First-principles data

At the PET-MAD-S 1.6 (machine-learned potential) level, rhombohedral SbTe3 in R3m shows a formation energy of 0.1 eV per atom.
According to PET-OMat-S (machine-learned potential), NiPdSi2 in P21 (remark: without LO-TO splitting) has a highest zone-center phonon frequency of 328 cm⁻¹.
According to PBE+U, Na6PtV2F18 in P1 has a volume of 15 Å³ per atom.
According to LDA, Cs3ZnBr5 in I4/mcm (-4.5% biaxial strain in the (001) plane) has a mean electron effective mass of 0.34 electron masses.